| formula | space group | method | remark | highest Γ-point phonon frequency [1/cm] |
|---|---|---|---|---|
| O1 Sr2 Te1 | P4/nmm | r2SCAN meta-GGA | without LO-TO splitting | 397 |